hafnium chromium germanide (HfCrGe₂) [Pbam] by r²SCAN → V/N 16.1 A^3/atom
zirconium vanadium antimonide (ZrVSb) [I4/mmm] by r²SCAN → V/N 19.9 A^3/atom
MgAu₁₁ intermetallic [Cmmm] by r²SCAN → V/N 17.4 A^3/atom
Sc₂Co₁₇ intermetallic [R3̄m] by r²SCAN → V/N 12.1 A^3/atom